Calculated properties

[HSE06 on r2SCAN geometries] InGaZnO4 (amorphous), Ga atom (neighbours O at 1.83, 1.85, 1.85 and 1.94 Å; nearest metal Zn at 2.86 Å; 4.21 Å from the defect) at an O vacancy holding two H (charge +1; as H2; the missing O was bonded to 2 In and 1 Ga; nearest metals In at 2.1 Å, Ga at 2.3 Å, In at 3.0 Å, Ga at 3.7 Å and Ga at 3.8 Å) (remark: not checked against measurements; a learned potential made the glass; it may ionize in a larger cell; this method's Ga and In couplings were 30 to 70% too small in two measured radicals; the isotropic part lacks core polarization; this form is never the stable one in HSE06): ⁶⁹Ga Fermi-contact hyperfine constant = 122 MHz, principal value of A(⁶⁹Ga) with the smallest magnitude = 120 MHz, gallium-69 principal hyperfine parameter A of intermediate magnitude = 120 MHz, ⁶⁹Ga hyperfine tensor eigenvalue of greatest magnitude = 127 MHz
[r2SCAN meta-GGA] Ga2O3 (amorphous), Ga atom (neighbours O at 1.84, 1.87, 1.91 and 1.93 Å; nearest metal Ga at 2.94 Å; 1.76 Å from the defect) at an O vacancy (charge +1; the missing O was bonded to 3 Ga; nearest metals Ga at 1.7 Å, Ga at 1.8 Å, Ga at 2.1 Å, Ga at 3.1 Å and Ga at 3.1 Å) (remark: not checked against measurements; a learned potential made the glass; this method's Ga and In couplings were 30 to 70% too small in two measured radicals; the isotropic part lacks core polarization; this form is never the stable one in HSE06): ⁶⁹Ga Fermi-contact hyperfine constant = 269 MHz, principal value of A(⁶⁹Ga) with the smallest magnitude = 257 MHz, gallium-69 principal hyperfine parameter A of intermediate magnitude = 258 MHz, ⁶⁹Ga hyperfine tensor eigenvalue of greatest magnitude = 293 MHz
[HSE06 on r2SCAN geometries] amorphous In-Ga oxide (In:Ga = 1:5), Ga atom (neighbours O at 1.81, 1.85, 1.85 and 1.94 Å; H at 2.18 Å; nearest metal Ga at 2.73 Å; 2.18 Å from the defect) at interstitial H (charge 0; as H on metal; nearest metals Ga at 2.2 Å, Ga at 2.9 Å, In at 3.1 Å, Ga at 3.3 Å and Ga at 3.3 Å) (remark: a learned potential made the glass; the structure isn't a minimum in HSE06; this method's Ga and In couplings were 30 to 70% too small in two measured radicals; the isotropic part lacks core polarization; this form is never the stable one in HSE06): ⁶⁹Ga Fermi-contact hyperfine constant = -123 MHz, principal value of A(⁶⁹Ga) with the smallest magnitude = -107 MHz, gallium-69 principal hyperfine parameter A of intermediate magnitude = -129 MHz, ⁶⁹Ga hyperfine tensor eigenvalue of greatest magnitude = -133 MHz
[r2SCAN meta-GGA] Ga-Zn-O in the amorphous phase (Ga:Zn at. ratio 5:1), Ga atom (neighbours O at 1.82, 1.91 and 1.96 Å; nearest metal Ga at 3.10 Å; 2.02 Å from the defect) with the most spin in its sphere at an O vacancy holding one H (charge 0; as H on metal; the missing O was bonded to 3 Ga; nearest metals Ga at 1.8 Å, Ga at 2.0 Å, Ga at 2.1 Å, Ga at 3.2 Å and Ga at 3.4 Å) (remark: not checked against measurements; a learned potential made the glass; it may ionize in a larger cell; this method's Ga and In couplings were 30 to 70% too small in two measured radicals; the isotropic part lacks core polarization; this form is never the stable one in HSE06): ⁶⁹Ga Fermi-contact hyperfine constant = 4352 MHz, principal value of A(⁶⁹Ga) with the smallest magnitude = 4288 MHz, gallium-69 principal hyperfine parameter A of intermediate magnitude = 4290 MHz, ⁶⁹Ga hyperfine tensor eigenvalue of greatest magnitude = 4479 MHz
[LAK on r2SCAN geometries] amorphous 1:4:1 indium-gallium-zinc oxide, Ga atom (neighbours O at 1.80, 1.83, 1.98 and 2.23 Å; nearest metal Zn at 2.62 Å; 1.98 Å from the defect) at an O vacancy (charge +1; the missing O was bonded to 1 Ga and 2 Zn; nearest metals Zn at 1.6 Å, Ga at 2.0 Å, Zn at 2.2 Å, Ga at 3.2 Å and In at 3.6 Å) (remark: not checked against measurements; a learned potential made the glass; the isotropic part lacks core polarization; this form is never the stable one in HSE06): ⁶⁹Ga Fermi-contact hyperfine constant = 821 MHz, principal value of A(⁶⁹Ga) with the smallest magnitude = 763 MHz, gallium-69 principal hyperfine parameter A of intermediate magnitude = 768 MHz, ⁶⁹Ga hyperfine tensor eigenvalue of greatest magnitude = 931 MHz